SrPd2In2 [I4/mmm]; r²SCAN; photon-energy span of the hyperbolic band 0.00 eV; C* (CIE L*C*h) 26; L* 86; colour coordinate a* -6; b* (yellowness/blueness) 25; lowest principal plasma energy 4.53 eV
trigonal barium disilicide; r²SCAN; photon-energy span of the hyperbolic band 0.00 eV; C* (CIE L*C*h) 1; L* 70; colour coordinate a* 0.00; b* (yellowness/blueness) 1; lowest principal plasma energy 2.92 eV
YPtAl [Pnma]; r²SCAN; photon-energy span of the hyperbolic band 0.00 eV; C* (CIE L*C*h) 3; L* 76; colour coordinate a* 3; b* (yellowness/blueness) 1; lowest principal plasma energy 2.86 eV
BaMg<sub>5</sub>In<sub>2</sub>Te [I4/mmm]; r2SCAN+rVV10; photon-energy span of the hyperbolic band 0.33 eV; C* (CIE L*C*h) 2; L* 89; colour coordinate a* 1; b* (yellowness/blueness) -2; lowest principal plasma energy 1.18 eV
CaRh<sub>2</sub>B<sub>2</sub> [Fddd]; r²SCAN; photon-energy span of the hyperbolic band 0.00 eV; C* (CIE L*C*h) 5; L* 76; colour coordinate a* -4; b* (yellowness/blueness) 3; lowest principal plasma energy 1.93 eV
Ag<sub>3</sub>O [P-31m]; r²SCAN; photon-energy span of the hyperbolic band 0.00 eV; C* (CIE L*C*h) 4; L* 69; colour coordinate a* 0.00; b* (yellowness/blueness) -4; lowest principal plasma energy 1.60 eV
CrNbN [P4/nmm]; r2SCAN+rVV10; photon-energy span of the hyperbolic band 0.18 eV; C* (CIE L*C*h) 2; L* 76; colour coordinate a* 0.00; b* (yellowness/blueness) -2; lowest principal plasma energy 0.90 eV
Mg2Ru2Ge [I4/mmm]; r²SCAN; photon-energy span of the hyperbolic band 0.00 eV; C* (CIE L*C*h) 3; L* 74; colour coordinate a* 1; b* (yellowness/blueness) 3; lowest principal plasma energy 2.93 eV
SrGaAl [P6<sub>3</sub>/mmc]; r²SCAN; photon-energy span of the hyperbolic band 0.00 eV; C* (CIE L*C*h) 18; L* 67; colour coordinate a* 18; b* (yellowness/blueness) -3; lowest principal plasma energy 2.43 eV
LuPtSi [Pnma]; r²SCAN; photon-energy span of the hyperbolic band 0.00 eV; C* (CIE L*C*h) 5; L* 72; colour coordinate a* -2; b* (yellowness/blueness) 4; lowest principal plasma energy 3.51 eV
Ta<sub>4</sub>ReP<sub>5</sub> [I4/m]; r²SCAN; photon-energy span of the hyperbolic band 0.00 eV; C* (CIE L*C*h) 6; L* 83; colour coordinate a* 2; b* (yellowness/blueness) 6; lowest principal plasma energy 3.05 eV
SrPd<sub>2</sub>P<sub>2</sub> [I4/mmm]; r²SCAN; photon-energy span of the hyperbolic band 0.05 eV; C* (CIE L*C*h) 4; L* 70; colour coordinate a* 3; b* (yellowness/blueness) 2; lowest principal plasma energy 4.39 eV
YAsS [P4/nmm]; r²SCAN; photon-energy span of the hyperbolic band 0.93 eV; C* (CIE L*C*h) 27; L* 73; colour coordinate a* 9; b* (yellowness/blueness) 26; lowest principal plasma energy 0.38 eV
K<sub>2</sub>TlTe<sub>6</sub> [I4/mmm]; r2SCAN+rVV10; photon-energy span of the hyperbolic band 2.89 eV; C* (CIE L*C*h) 2; L* 86; colour coordinate a* 0.00; b* (yellowness/blueness) 2; lowest principal plasma energy 0.33 eV
ReRuP [Pnma]; r²SCAN; photon-energy span of the hyperbolic band 0.00 eV; C* (CIE L*C*h) 4; L* 82; colour coordinate a* -1; b* (yellowness/blueness) 4; fraction of incident solar radiation absorbed by a flat surface 42 %
orthorhombic NiGe [Pnma]; r²SCAN; photon-energy span of the hyperbolic band 0.00 eV; C* (CIE L*C*h) 6; L* 79; colour coordinate a* 0.00; b* (yellowness/blueness) 6; lowest principal plasma energy 4.61 eV